zinc blende GaAs, tungsten in an interstitial position (Wᵢ), charge +3, spin 3/2, about Td symmetry, nucleus: As with 4 Ga at 2.37 to 2.47 Å, 5.06 Å from the atom with the most spin, mean of 4 alike by r2SCAN on HSE06 geometries (remark: the isotropic part lacks core polarization; in a test radical the isotropic part was over 25% off the all-electron value) => isotropic part of the ⁷⁵As hyperfine interaction 9.49 MHz, axial hyperfine interaction parameter b for ⁷⁵As (where A∥ = a + 2b) 2.40 MHz